Nb2V2C3N in R-3m by PET-MAD-S 1.6 (machine-learned potential) → shear modulus (Hill average) 128.8 GPa, Young's modulus (Hill average) 329.9 GPa, elastic constant C11 398.1 GPa, elastic constant C12 143.7 GPa, elastic constant C13 193.3 GPa, elastic constant C33 399.8 GPa